Computed values

| Formula | Space group | Functional | Result |
|---|---|---|---|
| Ba4Mn2TaSbO11F | I4mm | hybrid DFT (HSE06) | theoretical band gap 0.00 eV |
| Mg2ScNbO6 | R3 | G0W0 with the Bethe-Salpeter equation (from r²SCAN) | energy of the lowest direct exciton by G0W0 and the Bethe-Salpeter equation 5.00 eV; theoretical binding energy of the exciton that the optical gap counts 1.21 eV |
| In2RuO5 | C2/m | DFT (r2SCAN) | energy of formation -1.51 eV per atom |
| GaAlTeSe2(010) surface | Cc | r²SCAN+rVV10 | surface energy 0.43 J/m² |
| Be8BC2N | P4/mmm | hybrid DFT (HSE06) | theoretical least direct gap 0.13 eV |
| GaMo3O6 | Ia-3 | r²SCAN+U | shear modulus 76 GPa; Young's modulus 201 GPa |
| Hf3O4H4 | C2/m | DFT (r2SCAN) | volume 8.7 Å³ per atom |
| Cr3TeSe2 | Cmcm | r²SCAN+rVV10 | energy above competing phases 52 meV/atom; states at Fermi level 0.35 per eV per atom |